Calculations on cadmium sulfide (space group P6_3mc, No. 186) (under 3 GPa) with DFT (PBE) yield a lattice constant a of 4.123 Å, a lattice constant c of 33.63 Å, a density of 4.846 g/cm³, a mean distance to the nearest neighbour of 2.524 Å, a shortest distance from S to its first shell of neighbours of 2.523 Å and a longest distance from S to its first shell of neighbours of 2.525 Å. When CdS (greenockite, P63mc) at ambient pressure is measured, the density is 4.9 g/cm³ (298 K).

With DFT (PBEsol), we obtain for B2NP (space group R3m, No. 160) (under uniaxial strain of +0.8% in the [0001] direction) a lattice constant a of 2.890 Å, a lattice constant c of 14.53 Å, a density of 3.157 g/cm³, a mean distance to the nearest neighbour of 1.688 Å, a shortest distance from B to its first shell of neighbours of 1.582 Å and a longest distance from B to its first shell of neighbours of 1.975 Å.

Calculations on Ga2AlN3 (space group P3m1, No. 156) (under biaxial strain of +2% in the (0001) plane) with DFT (PBEsol) yield a lattice constant a of 3.215 Å, a lattice constant c of 7.656 Å, a density of 5.051 g/cm³, a mean distance to the nearest neighbour of 1.931 Å, a shortest distance from N to its first shell of neighbours of 1.892 Å and a longest distance from N to its first shell of neighbours of 1.964 Å.

Calculations on Ba2SrTi3O9 (space group Cmmm) with DFT (PBE) yield a lattice constant a of 5.649 Å, a lattice constant b of 16.93 Å, a lattice constant c of 3.991 Å, a density of 5.654 g/cm³ and a mean distance to the nearest neighbour of 2.154 Å.

With PBE+D3(BJ), we obtain for Mo2Se3Te (space group P3m1, No. 156) (under biaxial strain of -1.2% in the (0001) plane) a lattice constant a of 3.291 Å, a lattice constant c of 13.03 Å, a density of 7.559 g/cm³, a mean distance to the nearest neighbour of 2.555 Å, a shortest distance from Te to its first shell of neighbours of 2.699 Å and a longest distance from Te to its first shell of neighbours of 2.699 Å.

With DFT (PBEsol), we obtain for Al2PSb (space group R3m) (-2% biaxial strain in the (0001) plane) a lattice constant a of 4.024 Å, a lattice constant c of 20.47 Å, a density of 3.587 g/cm³, a mean distance to the nearest neighbour of 2.433 Å, a shortest distance from P to its first shell of neighbours of 2.368 Å and a longest distance from P to its first shell of neighbours of 2.428 Å.

With DFT (PBE), we obtain for Ag3Cu2NiSn2 (space group Pm, No. 6) (under biaxial strain of -0.75% in the (001) plane) a lattice constant a of 4.999 Å, a lattice constant b of 4.531 Å, a lattice constant c of 5.886 Å, a density of 9.301 g/cm³, a mean distance to the nearest neighbour of 2.749 Å and a shortest distance from Cu to its first shell of neighbours of 2.694 Å.

With r2SCAN meta-GGA, we obtain for PbPd2O3 (space group Cmmm) a lattice constant a of 4.058 Å, a lattice constant b of 12.40 Å, a lattice constant c of 3.522 Å, a density of 8.769 g/cm³, a mean distance to the nearest neighbour of 2.136 Å and a shortest distance from Pb to its first shell of neighbours of 2.687 Å.

Calculations on Hf3Ti5N8 (space group P2/m, No. 10) with r2SCAN meta-GGA yield a lattice constant a of 5.351 Å, a lattice constant b of 3.088 Å, a lattice constant c of 10.16 Å, a density of 8.903 g/cm³, a mean distance to the nearest neighbour of 2.150 Å and a β of the conventional cell of 99.94 °.

Calculations on Si2GeSn (space group P-4m2, No. 115) (under uniaxial strain of -2% in the [001] direction) with r2SCAN meta-GGA yield a lattice constant a of 4.105 Å, a lattice constant c of 5.685 Å, a density of 4.290 g/cm³, a mean distance to the nearest neighbour of 2.468 Å, a shortest distance from Sn to its first shell of neighbours of 2.559 Å and a longest distance from Sn to its first shell of neighbours of 2.559 Å.

Calculations on CsRbPtCl6 (space group F-43m) (at 6 GPa) with DFT (PBE) yield a lattice constant a of 9.517 Å, a density of 4.825 g/cm³, a mean distance to the nearest neighbour of 2.559 Å, a shortest distance from Cs to its first shell of neighbours of 3.365 Å, a longest distance from Cs to its first shell of neighbours of 3.365 Å and a change in volume of -23.25 %.

Calculations on PtAgCu2 (space group P2/m) (-1% biaxial strain in the (001) plane) with DFT (PBEsol) yield a lattice constant a of 4.457 Å, a lattice constant b of 2.737 Å, a lattice constant c of 4.766 Å, a density of 13.06 g/cm³, a mean distance to the nearest neighbour of 2.615 Å and a shortest distance from Pt to its first shell of neighbours of 2.615 Å.

With r2SCAN meta-GGA, we obtain for BaSrHf2O6 (space group P4/mmm) (-1.5% biaxial strain in the (001) plane) a lattice constant a of 4.072 Å, a lattice constant c of 8.330 Å, a density of 8.149 g/cm³, a mean distance to the nearest neighbour of 2.214 Å, a shortest distance from O to its first shell of neighbours of 2.036 Å and a longest distance from O to its first shell of neighbours of 2.112 Å.

With DFT (PBEsol), we obtain for InAlSb2 (space group Pmn21) (+0.75% biaxial strain in the (100) plane) a lattice constant a of 4.451 Å, a lattice constant b of 7.790 Å, a lattice constant c of 7.406 Å, a density of 4.984 g/cm³, a mean distance to the nearest neighbour of 2.710 Å and a shortest distance from In to its first shell of neighbours of 2.799 Å.

Calculations on LiPtCoF6 (space group Cc, No. 9) with PBE+U yield a lattice constant a of 5.153 Å, a lattice constant b of 9.106 Å, a lattice constant c of 9.137 Å and a β of the conventional cell of 92.30 °.

Calculations on Ru2Br3I3 (space group Amm2, No. 38) (under biaxial strain of -1.2% in the (100) plane) with PBE+D3(BJ) yield a lattice constant a of 5.993 Å, a lattice constant b of 11.34 Å, a lattice constant c of 6.589 Å, a density of 6.100 g/cm³, a mean distance to the nearest neighbour of 2.578 Å and a shortest distance from Ru to its first shell of neighbours of 2.538 Å.

With DFT (PBEsol), we obtain for manganese titanate-II a lattice constant a of 5.103 Å, a lattice constant c of 13.83 Å, a density of 4.819 g/cm³ and a mean distance to the nearest neighbour of 1.913 Å. Measurements on it find a = 5.205, c = 13.7 Å (LiNbO3 structure (MnTiO3 II)) and a density of 4.68 g/cm³ (LiNbO3 structure (MnTiO3-II)).

Calculations on RbKNiO2 (space group C2/c, No. 15) with PBE+U yield a lattice constant a of 7.242 Å, a lattice constant b of 11.26 Å, a lattice constant c of 5.692 Å and a β of the conventional cell of 123.2 °.

Calculations on Ta2Nb5VN8 (space group P3m1) (at 9 GPa) with r2SCAN meta-GGA yield a lattice constant a of 3.098 Å, a lattice constant c of 23.69 Å, a density of 8.344 g/cm³, a mean distance to the nearest neighbour of 1.936 Å, a shortest distance from V to its first shell of neighbours of 1.831 Å and a longest distance from V to its first shell of neighbours of 1.896 Å.

With DFT-LDA, we obtain for TaWCrC (space group P-3m1) (P-3m1 order with 0% unlike pairs) a lattice constant a of 2.975 Å, a lattice constant c of 13.12 Å, a density of 14.17 g/cm³ and a mean distance to the nearest neighbour of 2.252 Å.

Calculations on YSc5N6 (space group Pmmm, No. 47) (under biaxial strain of -3% in the (001) plane) with r2SCAN meta-GGA yield a lattice constant a of 3.136 Å, a lattice constant b of 4.453 Å, a lattice constant c of 9.869 Å, a density of 4.792 g/cm³, a mean distance to the nearest neighbour of 2.224 Å and a shortest distance from N to its first shell of neighbours of 2.219 Å.

With DFT (PBE), we obtain for Hf3Ni2Al (space group Fd-3m) a lattice constant a of 11.71 Å.

With DFT (PBEsol), we obtain for Zr6CO (space group P312) a lattice constant a of 5.626 Å, a lattice constant c of 5.264 Å, a density of 6.621 g/cm³ and a mean distance to the nearest neighbour of 2.258 Å.

With r2SCAN meta-GGA, we obtain for PbMgSe2 (space group R-3m, No. 166) (under 1 GPa) a lattice constant a of 4.072 Å, a lattice constant c of 20.46 Å, a density of 6.602 g/cm³, a mean distance to the nearest neighbour of 2.840 Å and a mean distance from the Mg site to its 6 nearest neighbours of 2.770 Å.